## AlN(0001), with NH2 on three in four of the top Al atoms and NH3 on the rest, carrying the product of Mo(CO)6 → Mo(CO)5* + CO, reaction Mo(CO)5* + H2 → Mo(CO)4(H2)* + CO, 1.00 nm² slab cell, gas phase at 10 Pa
transition-state theory on optB88-vdW//r2SCAN+rVV10 results
remark: not checked against measurements; a lower path may exist; the ligand could probably leave far faster unaided; the polar slab has an unscreened field; the saddle may be that of another motion
lg(r_net / s⁻¹) per site, competing pathways excluded, T = 150 °C: -8.8
lg(r_net / s⁻¹) per site, competing pathways excluded, T = 250 °C: -5.8
lg(r_net / s⁻¹) per site, competing pathways excluded, T = 350 °C: -3.7
lg(r_net / s⁻¹) per site, competing pathways excluded, T = 450 °C: -2.3

## reaction 13 Al(CH3CH(CH2)CH3)3(g) + 3 TiBr4(g) → Ti3Al(s) + 12 Al(CH3CH(CH2)CH3)2Br(g) + 15/2 CH3CH(CH3)CH3(g) + 15/2 CH3C(CH2)CH3(g)
RPBE//rev-vdW-DF2 results
remark: this method missed its lab check, putting depositions too far uphill
ΔEel for the reaction: -4.06 eV
reaction Gibbs energy at 200 °C with all gaseous species at partial pressures of 1 bar: -13.04 eV
reaction Gibbs energy at 300 °C with all gaseous species at partial pressures of 1 bar: -14.83 eV
reaction Gibbs energy at 400 °C with all gaseous species at partial pressures of 1 bar: -16.59 eV

## clean Cu(111) vs. SiOCH modelled as methylated a-SiO2 with 2.8 Si-CH3/nm² and 1.4 OH/nm², initial uptake of bis(ethylcyclopentadienyl)ruthenium after the inhibitor benzotriazole (100 Pa; a layer with a one-molecule gap in each cell wherever it stays), partial pressure of the precursor: 10 Pa
transition-state theory on r2SCAN+rVV10 (no better than guessing on published processes) results
remark: this method missed its lab check on sticking probabilities; first steps on ideal surfaces, not a film's selectivity; one patch of a glass that a learned potential made; the limits are for a further step that takes 1 s or no time; the slab may have a lower form; this approach missed its lab check on selectivity; uptake on Cu(111) may be too high; uptake on SiOCH may be too high
lower limit of the common logarithm of the Cu(111)-to-SiOCH uptake-rate ratio at 150 °C: -8.1
maximum log10 ratio of uptake rates, Cu(111) over SiOCH, at 150 °C (upper bound): -4.1

## amorphous mixed oxide of indium, gallium and zinc in the atomic proportions 1:2:1, O atom (neighbours Ga at 1.82 Å (which has 4 O), Zn at 1.97 Å (4 O), In at 2.15 Å (6 O); 2.62 Å from the defect) at an O vacancy holding one H (charge -1; as H on metal; the missing O was bonded to 1 In, 1 Ga and 1 Zn; nearest metals In at 2.0 Å, Zn at 2.1 Å, Ga at 2.6 Å, Ga at 3.2 Å and Zn at 3.5 Å)
HSE06 on r2SCAN geometries results
remark: such values missed their lab check; a learned potential made the glass; metals trap two of the electrons, and in HSE06 such forms are almost never as stable as charge +1; includes a lasting rearrangement of the glass; the sign means little, as η is near 1
¹⁷O NMR quadrupolar coupling parameter C_Q: -3.90 MHz
quadrupolar asymmetry: 0.99

## gas-phase reaction Hf(OMe)4(OMe2) → Hf(OMe)4 + Me2O
PBE0-D3(BJ) results
remark: not checked against measurements
bond dissociation energy at 298 K (as an enthalpy): 39.1 kJ mol⁻¹
reaction entropy at 298 K and 1 bar: 144 J/(mol K)

## polar orthorhombic ZrO2 whose cation sites are 12.5% Y and 6.25% Ti, with 3.12% of the O sites vacant to compensate, fully relaxed (zero stress), one Zr26Y4Ti2O62 SQS realization, single ferroelectric domain, Voigt axes 1 ∥ long lattice vector and 3 ∥ P counted from fluorite
DFT-PBEsol results
remark: not checked against measurements; the polar phase is strongly distorted
elastic constant C11: 331 GPa
elastic constant C22: 370 GPa
elastic constant C33: 366 GPa
elastic constant C23: 126 GPa
elastic constant C13: 105 GPa
elastic constant C12: 135 GPa

## monoclinic (P21/c) HfO2 with Zr on 75% of the cation sites, with the dopants filling adjacent cation planes in turn, normal to the polar phase's c axis, stress-free, Zr24Hf8O64 cell
DFT-HSE06 results
shortest pseudocubic lattice parameter: 5.144 angstrom
intermediate-length cell edge in the pseudocubic setting: 5.191 angstrom
largest of the three pseudocubic cell lengths: 5.318 angstrom

## W at the Σ11 STGB (boundary plane (113), tilt axis [1-10]) in fcc Rh, substitutional (Rh replaced), solute loading 8.35 atoms per nm²
DFT-r2SCAN results
remark: the solute's site lies off the boundary plane
shortest W–Rh interatomic distance: 2.62 angstrom
smallest distance between two W atoms: 2.69 angstrom
q_Bader(W solute): 0.92 e
normal expansion relative to the clean grain boundary: 0.07 angstrom